Calculated properties

compound  symmetry  system  method  remark  result
Cu$_3$O$_8$P$_2$  #2  -  r2SCAN+U  -  bulk modulus B$_0$ 93 GPa
Ba$_3$O$_5$Ti  #140  -  r2SCAN0  without LO-TO splitting  top zone-centre optical mode 805 cm-1
Au$_3$Zr$_5$  #123  (104) face  r2SCAN meta-GGA  -  work function φ 3.94 eV
τ-boride B$_6$Co$_{21}$Hf$_2$  -  -  r2SCAN meta-GGA  -  net magnetization 0.95 μB/atom